Calculated properties

DFT (PBEsol) run on tetragonal Cs5AgBr4 (I4/mmm) finished: heat of formation = -1.47 eV/atom
TM run on orthorhombic Ti3Ga(100) (Pmmn), 9.2 Å thick film finished: E_vac − EF = 4.41 eV